Calculated properties

ZrSn2S2Se4 (P3m1) by M06-SX -> calculated band gap 1.45 eV
LiB (P63/mmc), on the lattice of IrB by HSEsol -> calculated band gap 0.00 eV
RhTeS<sub>2</sub> (C2/m), +1.6% biaxial strain in the (001) plane by HISS -> calculated band gap 0.00 eV
Au<sub>2</sub>H<sub>2</sub>SeS (Cm) by GW (G0W0@PBEsol) -> calculated band gap 2.58 eV
NaZnSeH (R-3m), +1.5% biaxial strain in the (11-20) plane by HSE06 hybrid DFT -> calculated band gap 3.27 eV
YGaO3 (Pcca) by N12-SX -> calculated band gap 5.56 eV
B19 TiPd, +2.4% biaxial strain in the (100) plane, other dimensions held by HSE12 -> calculated band gap 0.00 eV
Cu<sub>4</sub>Cd<sub>2</sub>SiGeS<sub>8</sub> (Pm) by HSE06 hybrid DFT -> calculated band gap 1.99 eV
Hf<sub>2</sub>WPd (P4/mmm) by TPSS -> calculated band gap 0.00 eV
Mg<sub>2</sub>STe (P3m1) by sX-LDA -> calculated band gap 1.98 eV
Cd2SeTe (P3m1) by HSE06 hybrid DFT -> calculated band gap 1.05 eV
Ag<sub>2</sub>PbSnCl<sub>6</sub> (R3) by N12-SX -> calculated band gap 3.97 eV
alpha-cadmium diphosphide by DSH -> calculated band gap 2.18 eV [expt.: CdP2 (phase not stated): band gap 2.02 eV]
Ni<sub>5</sub>ZnAl<sub>2</sub> (Cmmm) by r2SCAN meta-GGA -> calculated band gap 0.00 eV
Zr<sub>3</sub>Co<sub>6</sub>AlIn<sub>2</sub> (Immm) by HSE06 hybrid DFT -> calculated band gap 0.00 eV
Cs<sub>2</sub>TaNbO<sub>6</sub> (R3m) by HSE06 hybrid DFT -> calculated band gap 4.14 eV